According to vdW-DF-cx, the (11-20) surface of trigonal yttrium copper sulfide (YCuS2) (P3m1, No. 156) (3.9 Å thick film) has an ionization energy of 4.88 eV. At the EV93 level, the (010) surface of monoclinic YNbO4 (yttrium niobate) (P2/c, No. 13) (5.4 Å thick film) shows an ionization energy of 6.53 eV.